DFT results

According to PBEsol, trigonal CaMgCu₂P₂ (No. 164) has a softest optical mode frequency at q = 0 (negative if unstable) of 97.75 cm⁻¹.
At the r2SCAN level, orthorhombic Mn₈Ga₃Ge (No. 38) shows a net spin moment of 2.43 μ_B/atom.
At the r2SCAN level, a neutral Ca vacancy in CaCu2Ga3 (P6/mmm) (36-atom cell) shows an electronic density of states near the Fermi level (within about 0.4 eV) of 0.290 states/eV per atom.
According to HSE06, the (110) surface of TiCu2Ga (Fm-3m) (6.3 Å film) has an electronic density of states near the Fermi level (within about 0.2 eV) of 0.459 states/eV per atom.
According to r2SCAN+rVV10, molybdenum on the indium site (MoIn) (site 2 of 2) in epsilon-InSe (1 in 16) has a lattice parameter a of 4.024 Å, a c of 16.74 Å, an average nearest-neighbor distance at the 4-coordinate dopant site of 2.556 Å and a relative change in volume per atom of -0.343 %.
At the MACE-MPA-0+D3(BJ) (machine-learned potential) level, orthorhombic HfZr₇N₈O₄ (No. 44) shows a polycrystalline shear wave velocity of 2.056 km/s and an elastic Debye temperature θD of 266.1 K.
At the HSE06 level, monoclinic MgZrTiO₅(001) surface (No. 12) (10.2 Å film) shows a calculated band-gap energy of 3.60 eV.
According to PBEsol, a neutral tin-on-palladium antisite (SnPd) (site 2 of 2) in tetragonal Pd₃Sn (No. 139) (32-atom cell, Pd-rich) has a formation enthalpy of 3.12 eV.